First-principles data

hexagonal Ti<sub>3</sub>VC<sub>2</sub> (P6<sub>3</sub>/mmc); HSE06 (remark: doubtful: the cell's symmetry or starting geometry may have kept it from a lower structure); electronic density of states near the Fermi level (within about 0.4 eV): 0.491 states/eV per atom
orthorhombic Hf<sub>2</sub>AlSi<sub>2</sub> (Immm); r²SCAN+SOC; electronic density of states near the Fermi level (within about 0.4 eV): 0.395 states/eV per atom
orthorhombic Mg<sub>4</sub>La<sub>2</sub>IrCu (Amm2); BLYP; electronic density of states near the Fermi level (within about 0.4 eV): 0.611 states/eV per atom
monoclinic Ti<sub>5</sub>Te<sub>8</sub> (C2/m), neutral Ti vacancy (VTi) (8-fold site), calculated in a cell of 26 atoms; TASK; electronic density of states near the Fermi level (within about 0.4 eV): 0.617 states/eV per atom